Calculated properties

- tetragonal BaGe2As2 in P42mc: r2SCAN+rVV10 formation enthalpy -0.6 eV per atom
- Cs3Ge2Cl7 in I4/mmm: HSE06 calculated minimum vertical gap between the valence and conduction bands 1.82 eV